{"formula": "Ti on In's site with added H near the interface of amorphous HfO2 on amorphous In3GaZn2O8", "case": "3.1 Å into the amorphous In3GaZn2O8 from interface 1", "xc": "HISS", "remark": "one site in one model; shallow levels aren't counted", "equilibrium charge state over the entire bandgap of amorphous In3GaZn2O8 [e]": 2}
{"formula": "missing O atom near the interface of amorphous Al2O3 with amorphous In3GaZn2O8", "case": "5.2 Å into the amorphous Al2O3 from interface 1", "xc": "r2SCAN", "remark": "one site in one model; shallow levels aren't counted; a nearby site is lower; a lower state of another sort isn't counted; a lower structure may be missing", "equilibrium charge state over the entire bandgap of amorphous In3GaZn2O8 [e]": 2}